First-principles data

Ba2AlTaO6 (space group #225) by r²SCAN → mass density 7.580 g/cm^3, average nearest-neighbor distance ⟨dNN⟩ 2.149 Å, a 7.974 Å, mean bond length between the Al site and its 6 nearest neighbours 1.977 Å
CdScAsS (space group R3m) by HSE → mass density 4.063 g/cm^3, average nearest-neighbor distance ⟨dNN⟩ 2.540 Å, a 4.253 Å, cell length c 20.70 Å, mean bond length between the Sc site and its 4 nearest neighbours 2.576 Å
CuGaSn (space group #216) by r²SCAN → mass density 7.376 g/cm^3, average nearest-neighbor distance ⟨dNN⟩ 2.641 Å, a 6.099 Å, mean bond length between the Cu site and its 8 nearest neighbours 2.641 Å
CsRbLiGaH6 (space group P3m1) by r²SCAN → mass density 3.253 g/cm^3, average nearest-neighbor distance ⟨dNN⟩ 2.043 Å, a 6.034 Å, cell length c 4.874 Å, mean bond length between the Ga site and its 6 nearest neighbours 1.774 Å
ScMg2 (space group #63) by r²SCAN → mass density 2.257 g/cm^3, average nearest-neighbor distance ⟨dNN⟩ 3.035 Å, a 4.745 Å, lattice parameter b 12.09 Å, cell length c 4.798 Å, mean bond length between the Mg site and its 8 nearest neighbours 3.115 Å
NiAl4 (space group #166) by r²SCAN → mass density 3.824 g/cm^3, average nearest-neighbor distance ⟨dNN⟩ 2.589 Å, a 2.788 Å, cell length c 32.25 Å, mean bond length between the Ni site and its 12 nearest neighbours 2.622 Å
Zn3GaN4 (space group P-43m) by r²SCAN → mass density 5.764 g/cm^3, average nearest-neighbor distance ⟨dNN⟩ 1.939 Å, a 4.526 Å, average distance between Zn and its 4 nearest neighbours 1.974 Å, average distance between Ga and its 4 nearest neighbours 1.918 Å
MnWO4 (space group #2) by r²SCAN (remark: not the ground state) → mass density 7.327 g/cm^3, average nearest-neighbor distance ⟨dNN⟩ 1.884 Å, lattice parameter b 4.983 Å, cell length c 5.754 Å, mean bond length between the Mn site and its 4 nearest neighbours 2.108 Å [experiment: MnWO4 (monoclinic, P2/c): density 7.2 g/cm³ (298 K)]